crystal; symmetry; case; experiment; method; remark; result
trigonal BaSiTeO6; P312; -; -; r2SCAN; without LO-TO splitting; highest zone-center phonon frequency 747 cm-1
tetragonal niobium diboride; I41/amd; -; NbB2 (P6/mmm): linear thermal expansion coefficient 8 10⁻⁶/K; PBEsol, quasi-harmonic to first order; -; "mean linear thermal expansion at 300 K by PBEsol 5.8 10⁻⁶/K; mean linear thermal expansion from 300 to 1000 K by PBEsol 7.6 10⁻⁶/K; mean Grüneisen parameter at 300 K by PBEsol 1.70"
hexagonal potassium bismuthide; P63/mmc; temperature: 600; -; self-consistent phonons (a learned potential corrected by r2SCAN+rVV10, on DFT's structure as the potential relaxed it when warm); -; "temperature from which it is stable by SCPH in a potential corrected to r2SCAN 0.0 K; anharmonicity σ, without zero-point motion, at 600 K by SCPH in a potential corrected to r2SCAN 0.45"
monoclinic LiCdBS3; Cc; -; -; r2SCAN; -; "density 3.13 g/cm³; cohesive energy 3.79 eV/atom"
rhombohedral Hg2Sb2HBr; R3m; -; -; r2SCAN+rVV10; -; volume 32.2 Å³/atom
rhombohedral PmInSe2; R-3m; -; -; r2SCAN; -; "density 5.78 g/cm³; energy above competing phases 54 meV/atom"
rhombohedral LiTaO2; R3m; temperature: 300; -; Boltzmann equation in r2SCAN; -; mean lattice thermal conductivity in r2SCAN at 300 K 27.3 W/(m K)
CaSiH; R-3m; -; -; r2SCAN; -; volume 17.8 Å³/atom